Simulation summary

At the r2SCAN level, Y₅PbTe₄ (I4/m, #87) shows a mean surface energy of the equilibrium shape of 0.46 J/m², a flatness of the equilibrium shape of 1.009, an elongation of the equilibrium shape of 1, a sphericity of the equilibrium shape of 0.81 and a formation energy of a 5 nm particle of -1.297 eV per atom.